DFT results

| Formula | Space group | System | Method | Result |
|---|---|---|---|---|
| ordered PtGe0.5Si0.5 | Pmc21 | +0.8% uniaxial deformation along [100] | rVV10 | density of states N(E) averaged over approximately EF ± 0.2 eV 0.237 states/eV per atom |
| Cu2As2S3TeSe2 | Cm | - | GGA-PBE | formation energy from the elements -0.01 eV atom⁻¹ |
| NbTi3Si2Ge2 | Pm | - | PET-MAD-S 1.6 (machine-learned potential) | bulk elastic modulus 121 GPa |
| ordered Mg0.5Cd0.5Se | P63mc | at the lattice parameters of MgZnSe2 | HSE06@PBE | computed Eg (direct) 2.443 eV |